crystal	symmetry	functional	r2SCAN electronic dielectric constant	experiment
LiCl	P63mc	DFT-r2SCAN	2.39	LiCl (NaCl structure, Fm-3m): electronic permittivity = 2.75 (290 K)